With r2SCAN+rVV10, we obtain for a free-standing (111) film of 5 cation layers cut from monoclinic (P21/c) ZrO2 (at +1.5% biaxial strain, bare) (remark: not checked against measurements) an avg. bond length of surface O (CN = 2) of 2.01 Å, a mean Bader charge of 2-coordinate oxygen at the surface of -1.26 e, an avg. bond length of surface O (CN = 3) of 2.17 Å, a mean Bader charge of 3-coordinate oxygen at the surface of -1.34 e, an avg. bond length of surface O (CN = 4) of 2.23 Å and a mean Bader charge of 4-coordinate oxygen at the surface of -1.35 e.
With r2SCAN+rVV10, we obtain for a free-standing (001) slab of polar orthorhombic (Pca21) Hf₀.₅Zr₀.₅O₂ with 7 cation layers (c-axis bulk polarization, alternating hafnium and zirconium planes, uncovered surfaces, face polarity assigned as cut) (remark: not checked against measurements; the film left that phase as it relaxed, and what it became depends on the search) an average bond length d_avg of O coordinated to 2 metal atoms at the surface with positive polarization charge of 2.02 Å, a mean net Bader charge of O coordinated to 2 metal atoms at the positive polar face of -1.27 e, an average bond length d_avg of O coordinated to 3 metal atoms at the surface with positive polarization charge of 2.10 Å and a mean net Bader charge of O coordinated to 3 metal atoms at the positive polar face of -1.32 e.
Calculations on a free-standing (011) film of 8 cation layers cut from polar orthorhombic (Pca21) HfO2 (polar axis c, with 1 × (F⁻ added on the positive face and H⁺ added on the negative face) per 37 Å² cell) with r2SCAN+rVV10 (remark: not checked against measurements) yield an average M–O_2c bond length on the negative polar face of 2.05 Å, an average net Bader charge of O with 2 cation neighbors at the P− surface of -1.31 e, an average M–O_3c bond length on the negative polar face of 2.11 Å, an average net Bader charge of O with 3 cation neighbors at the P− surface of -1.31 e, a mean metal–OH distance for OH bonded to 2 metal atoms at the negative polar face of 2.19 Å and a mean Bader charge of μ_2-OH on the face at the negative end of the polarization of -0.71 e.